Formula & Space group & Case & Method & Remark & Result \\
\hline
nitrogen–argon neutral-atom pair in isolation & - & lowest electronic state found, head-on collision, by centre-of-mass energy & scalar-relativistic CCSD(T) & not checked against measurements & closest-approach distance at 1 eV 2.161 Å; closest-approach distance at 3 eV 1.828 Å; closest-approach distance at 10 eV 1.218 Å; closest-approach distance at 30 eV 0.975 Å; closest-approach distance at 100 eV 0.749 Å; closest-approach distance at 300 eV 0.536 Å \\
AcBbA BcCaB → AcBbA CaAbC sliding pathway of bilayer α-In$_{2}$Se$_{3}$ with its four-coordinate sides face to face & - & at -1% biaxial strain, sites lettered from the bottom, anions in capitals & DFT (LDA) & not checked against measurements; a layer's own planes slip at some shifts, so it may keep its form only by symmetry; a change to the β form may be easier than sliding & barrier height along the sliding path 19.86 meV per unit cell; E$_{barrier}$/A for interlayer sliding 1.476 meV/Å² \\
amorphous multicomponent oxide with In, Ga and Zn cations in a mole ratio of 1:3:6 & - & H atom (neighbours Zn at 1.62 Å (which has 3 O), Zn at 1.89 Å (4 O); nearest O at 2.65 and 2.88 Å) at an O vacancy holding one H (charge 0; as H on metal; the missing O was bonded to 2 Ga and 2 Zn; nearest metals Zn at 1.8 Å, Zn at 2.2 Å, Ga at 2.7 Å, Ga at 3.1 Å and Ga at 3.4 Å) & DFT-r2SCAN & a learned potential made the glass; this form is never the stable one in HSE06 & s contribution to the local spin moment in the PAW sphere 0.001 electrons \\
unsupported 6-cation-layer Hf$_{0.5}$Zr$_{0.5}$O$_{2}$ (110) slab cleaved from the tetragonal P42/nmc phase & - & indexed on a 3.6 × 3.6 × 5.2 Å cell, Hf and Zr in alternate planes, with 1 × (O replaced by 2 F) on each face per 26 Å² cell & one-shot HSE06 on r2SCAN+rVV10 orbitals and geometries & not checked against measurements; it may have no barrier to the lower form; only metastable; the k-mesh can miss a band edge & E$_{EA}$ from the bulk CB edge on the high-vacuum-level side of the film 3.29 eV; χ (bulk CBM, lower-E$_{vac}$ side) 3.23 eV \\
the gas-phase dissociative ionization e⁻ + GeClI → GeCl + I⁺ + 2 e⁻ & - & - & CCSD(T)//ωB97X-D3(BJ) & not checked against measurements & thermodynamic energy threshold E$_{thr}$ at 0 K 12.94 eV \\
gaseous Sb(NCO)3 & - & - & PBE0-D3(BJ) & - & dipole moment 3.83 D; E(HOMO) -8.60 eV; calculated ΔE$_{HOMO}$-LUMO 6.68 eV; zero-point energy (ZPE) 104.8 kJ mol⁻¹; standard molar entropy at 298 K 458 J/(mol K); calculated harmonic wavenumber of the strongest IR absorption band 2326 cm⁻¹ \\
CuAu-ordered Ga$_{0.5}$Al$_{0.5}$As & - & $\mathrm{Si_{As}}$ center, an ordered alloy & DFT-HSE06 & may be too deep; not checked against measurements & E(0/-1) - E$_{VBM}$ 0.20 eV; E$_{CBM}$ - E(0/-1) 1.65 eV \\
gas-phase reaction RhCp(CO)(OH2) → RhCp(CO) + H2O & - & - & ωB97M(2)//PBE0-D3(BJ) & not checked against measurements; a ground state's spin is unsure & BDE_298 81.3 kJ mol⁻¹ \\
NH$_{2}$-functionalized (101) face of α-cristobalite SiO$_{2}$ (4.9 groups/nm²) & - & band of the rock of NH2 bonded to Si (one mode per cell) at the reacting site before the step N-H* + SiMe3(NMe2) → N-SiMe3* + HNMe2, 1.6 nm² cell & rev-vdW-DF2 & not checked against measurements; one of several forms of this termination & surface-normal component of the infrared intensity per cell 0.2 km/mol \\
α-GaN & - & nearest-neighbor $\mathrm{P_{N}}$–$\mathrm{As_{N}}$ pair, charge 0, atom: Ga with 2 N at 1.91 Å, 1 P at 2.20 Å and 1 As at 2.25 Å, 2.2 Å from the defect & DFT-r2SCAN & - & ground-state Bader charge of Ga 1.21 e; Δq$_{Bader}$(Ga) relative to the pristine bulk -0.40 e \\
interstitial H in amorphous In-Zn-O with an In/Zn atomic ratio of 1/5 & - & - & HISS & a learned potential made the glass; not checked against measurements; leaves out levels buried in the valence band; some of its traps are shallow in r2SCAN, and may ionise in a larger cell & standard deviation over sites of the filled Kohn-Sham defect level (charge -1, as a hydroxyl beside two trapped electrons) 0.46 eV \\
PdSiZr & Pnma, no. 62 & r2SCAN structure, axes b < a < c & LAK & its Fermi surface is small, so slight doping could change this greatly & G/A (ballistic) across (111) 0.0540 ×10¹⁵ S/m² \\
0.25 ML O(fcc)/Ir(111)-(2×2) & - & surface Ir atom (bonded to O and 9 Ir, and to Ge of the adsorbate; 1.2 Å below the adsorbate-free surface's top heavy atom; one of 3 alike) beside reacted GeCl4 (split into ClGe (on Ir) and 3 × Cl (on Ir)), coverage 0.98 per nm² & r2SCAN+rVV10 & other products may be lower & iridium–oxygen bond length 2.06 Å; shortest Ir–Ir bond length 2.70 Å; maximum bond distance r$_{max}$(Ir–Ir) 2.79 Å; r(Ir_surf–Ge_ads) 2.43 Å \\
Cu_6/1T-HfS$_{2}$ (monolayer) & - & unreacted with the surface & DFT-PBEsol & the same calculation in r2SCAN+rVV10 missed its lab check; the flat form isn't level & energy of the heaped or upright form less the flat-lying form -0.17 eV \\
octafluorocyclobutane adsorbed on a free monolayer of MoS2 & - & coverage 0.72 per nm², intact & r2SCAN+rVV10 & - & d$_{min}$(F_ads···S_surf), nonbonded 3.28 Å \\
SiHCl* → SiH* + Cl* on the Si-terminated Mo$_{5}$Si$_{3}$(110) surface & - & - & rev-vdW-DF2 & not checked against measurements & energy change of the surface reaction, each species adsorbed on its own -0.37 eV \\
the gas-phase ion-pair formation e⁻ + WSF4 → WF4⁺ + S⁻ + e⁻ & - & - & CCSD(T)//ωB97X-D3(BJ) & not checked against measurements & thermodynamic energy threshold E$_{thr}$ at 0 K 11.93 eV \\
surface-hydroxylated α-Al$_{2}$O$_{3}$(0001) with bridge-bonded OH at an areal density of 15.3 nm⁻² & - & band of the Al-O stretch of OH bonded to two Al and Hf (mixed with the motion of the slab's own bonds; bend of OH bonded to two Al; the lower in wavenumber of 2 such; one mode per cell) at the reacting site after the step O-H* + O-HfCl3* → (O)2HfCl2* + HCl (earlier: HfCl4 binds at O-H and loses Cl as HCl), 1.4 nm² cell & DFT-PBEsol & the product may have lower forms & mean internuclear distance r of the bonds taking part in the stretch 1.878 Å \\
C & Fd$\bar{3}$m, no. 227 & migration of the Ge interstitial, path: the lowest for long-range travel, charge 0 & DFT-r2SCAN & a change of spin could lower the barrier; this method missed its lab check & ΔV$_{m}$ (> 0 if the migration barrier rises under compression) 1.2 Å^3; dE_m/dε for in-plane biaxial strain, (001) plane (ε > 0 in tension, min. over orientations) -401 meV/%; dE_m/dε for in-plane biaxial strain, (001) plane (ε > 0 in tension, max. over orientations) 233 meV/%; lowest (signed) strain coefficient of the migration energy among orientations, under uniaxial tension along [110] -383 meV/%; upper limit over orientations of the slope of hopping barrier versus tensile strain, uniaxial loading along [110] 287 meV/% \\
Pt(MeCp)Me3 adsorbed on amorphous HfO2 with 6.7 OH per nm² & - & coverage 0.84 per nm², intact & r2SCAN+rVV10 & not checked against measurements; one small patch, and a learned potential made the glass & adsorption energy, negative when adsorption is favourable -1.09 eV \\
gas-phase ion-pair formation e⁻ + Ir(hfac)(CO) → Ir(CO)⁺ + hfac⁻ + e⁻ & - & hfac: hexafluoroacetylacetonato & r2SCAN-D4//ωB97X-D3(BJ) & not checked against measurements & thermodynamic energy threshold E$_{thr}$ at 0 K 8.61 eV \\
calcium–vanadium neutral-atom pair in isolation & - & lowest electronic state found, head-on collision, by centre-of-mass energy & scalar-relativistic LDA & not checked against measurements & closest-approach distance at 1 eV 1.741 Å; closest-approach distance at 3 eV 1.617 Å; closest-approach distance at 10 eV 1.412 Å; closest-approach distance at 30 eV 1.189 Å; closest-approach distance at 100 eV 0.920 Å; closest-approach distance at 300 eV 0.701 Å \\
the gas-phase ion-pair formation e⁻ + NiF(dmamp) → Ni(dmamp)⁺ + F⁻ + e⁻ & - & dmamp: 1-dimethylamino-2-methyl-2-propoxo & B2GP-PLYP-D3(BJ)//ωB97X-D3(BJ) & not checked against measurements & thermodynamic energy threshold E$_{thr}$ at 0 K 8.33 eV \\
interstitial F in amorphous In-Ga-O with an In/Ga atomic ratio of 1/5 & - & mean over sites, Fermi level at the conduction band minimum, against ½F2 & DD-PBE0 & a learned potential made the glass; not checked against measurements & energy required to form the defect in charge state -1 -3.86 eV \\